DFT results

crystal  system  theory  remark  In 3d XPS binding energy shift vs. the mean over In atoms in the defect-free film [eV]
amorphous InGaZnO4 (cooled at 270 K/ps)  In atom (with a share of the trapped electrons; neighbours O at 2.06, 2.15 and 2.23 Å; nearest metal Ga at 2.57 Å; 3.79 Å from the defect) at interstitial H (charge -1; as a hydroxyl; nearest metals Zn at 2.6 Å, Zn at 2.7 Å, Zn at 2.8 Å, In at 2.9 Å and In at 3.3 Å)  r²SCAN ΔSCF  not checked against measurements; a learned potential made the glass; metals trap two of the electrons, and in HSE06 such forms are almost never as stable as charge +1; includes a lasting rearrangement of the glass; without the cell's charged background, about 0.2 eV higher per unit of positive charge  -0.15